DFT results

TiMoGa (I4/mmm) by r2SCAN -> states at the Fermi level 0.52 per eV per atom